1. CuAl3P2Se2 (P-4m2): DFT (r2SCAN) total magnetic moment per atom 0.00 Bohr magnetons per atom
2. Y₄Te₃Se₂S₂ (C2/m, no. 12): r²SCAN+rVV10 total magnetic moment per atom 0.00 Bohr magnetons per atom
3. MnCrP₂O₈ (P2₁/m, no. 11): r²SCAN+U total magnetic moment per atom 0.00 Bohr magnetons per atom
4. InZn₂AgTe₄ (I-42m, no. 121): HSE06+D3 total magnetic moment per atom 0.00 Bohr magnetons per atom